hybrid DFT (HSE06) run on HfSiO4 (I41/amd), As on O's site finished: nearest-neighbour As–Si distance, charge state 0 = 2.10 Å, magnitude of the As displacement from its lattice site for defect charge 0 = 0.29 Å, nearest-neighbour As–Si distance, charge state -1 = 2.06 Å, magnitude of the As displacement from its lattice site for defect charge -1 = 0.67 Å